Simulation summary

Crystal & Symmetry & Theory & Result \\
\hline
orthorhombic PtAu5 & Cmmm & DFT-r2SCAN & absorptive part of the interband relative permittivity at 0.5 eV 20; absorptive part of the interband relative permittivity at 0.75 eV 9.5; absorptive part of the interband relative permittivity at 1 eV 12; absorptive part of the interband relative permittivity at 1.25 eV 14; absorptive part of the interband relative permittivity at 1.5 eV 13; absorptive part of the interband relative permittivity at 2 eV 13 \\
orthorhombic Pd2ZrGa & Pmmn & DFT-r2SCAN & absorptive part of the interband relative permittivity at 3 eV 15; absorptive part of the interband relative permittivity at 5 eV 11 \\
tetragonal SrPd4In2 & I4/mcm & DFT-r2SCAN & absorptive part of the interband relative permittivity at 3 eV 8.5; absorptive part of the interband relative permittivity at 5 eV 4.3 \\
tetragonal Ag2Au3 & I4/mmm & DFT-r2SCAN & absorptive part of the interband relative permittivity at 3 eV 7.2; absorptive part of the interband relative permittivity at 5 eV 4.3 \\
orthorhombic YGa2Sn2 & Cmcm & DFT-r2SCAN & absorptive part of the interband relative permittivity at 3 eV 15; absorptive part of the interband relative permittivity at 5 eV 4.6 \\
cubic Ba6In2OF & Fm-3m & r2SCAN+rVV10 & absorptive part of the interband relative permittivity at 3 eV 6.3; absorptive part of the interband relative permittivity at 5 eV 2.9 \\
monoclinic ordered Sn3AsTe0.5Se1.5 & C2/m & r2SCAN+rVV10 & absorptive part of the interband relative permittivity at 0.5 eV 24; absorptive part of the interband relative permittivity at 0.75 eV 4.6; absorptive part of the interband relative permittivity at 1 eV 1.8; absorptive part of the interband relative permittivity at 1.25 eV 7.6; absorptive part of the interband relative permittivity at 1.5 eV 32; absorptive part of the interband relative permittivity at 2 eV 54 \\
cubic NaYB12 & Fm-3m & DFT-r2SCAN & absorptive part of the interband relative permittivity at 3 eV 9.4; absorptive part of the interband relative permittivity at 5 eV 8.1 \\
orthorhombic Ba3In8Bi3 & Immm & r2SCAN+rVV10 & absorptive part of the interband relative permittivity at 0.5 eV 77; absorptive part of the interband relative permittivity at 0.75 eV 59; absorptive part of the interband relative permittivity at 1 eV 46; absorptive part of the interband relative permittivity at 1.25 eV 39; absorptive part of the interband relative permittivity at 1.5 eV 34; absorptive part of the interband relative permittivity at 2 eV 20 \\
rhombohedral Y2Au6Al3 & R-3c & DFT-r2SCAN & absorptive part of the interband relative permittivity at 3 eV 12; absorptive part of the interband relative permittivity at 5 eV 7.7 \\
tetragonal YZrRhIr & P4mm & DFT-r2SCAN & absorptive part of the interband relative permittivity at 3 eV 11; absorptive part of the interband relative permittivity at 5 eV 12 \\
tetragonal CaNi2GeAs & I4mm & DFT-r2SCAN & absorptive part of the interband relative permittivity at 0.5 eV 51; absorptive part of the interband relative permittivity at 0.75 eV 24; absorptive part of the interband relative permittivity at 1 eV 15; absorptive part of the interband relative permittivity at 1.25 eV 13; absorptive part of the interband relative permittivity at 1.5 eV 10; absorptive part of the interband relative permittivity at 2 eV 11 \\